Task: estimate the r2SCAN meta-GGA result for the (NH₄)₃Zn₅In₂F₁₅(100) surface (C2, no. 5).
Answer: γ_surf 0.44 J m⁻²

Task: estimate the r2SCAN meta-GGA result for the (112) surface of HfPt5Zn (P4/mmm).
Answer: γ_surf 1.82 J m⁻²

Q: What does HSE06 hybrid DFT give for K2NaAs (P63/mmc)?
A: The calculated minimum direct energy gap is 0.72 eV, the calculated E_g^SOC is 0.64 eV, the volumetric mass density is 2.24 g/cm3 and the energy relative to competing phases is -18 meV per atom.

Task: estimate the G0W0@r2SCAN, with the vacuum from r2SCAN result for the Y₃ScO₆(111) surface (Ibca, no. 73).
Answer: EA (G0W0, most stable surface) 1.16 eV and ionisation energy of the most stable surface (G₀W₀) 7.49 eV

Task: estimate the r2SCAN meta-GGA result for PtSc₁₆Si₁₅O₅₆ (R-3m, no. 166).
Answer: net magnetic moment μ 0.00 μ_B/atom

Q: What does DFT (PBEsol) give for Cu3Ta2O8 (P-1)?
A: The cell volume per atom is 11.5 A^3/atom.

Q: What does r2SCAN meta-GGA give for the Yb₂NiCdSn₂(011) surface (Pmc2₁, no. 26) (remark: on the Yb2NiSn side of (011), with the saddle 0.32 eV below the gas)?
A: The r2SCAN E_act for surface dissociation of NH₃ (gas-phase initial state) is 0.00 eV.

Q: What does r2SCAN meta-GGA give for MgZr₂Nb₂Al₅ (R-3m, no. 166)?
A: The net magnetic moment μ is 0.00 μ_B/atom.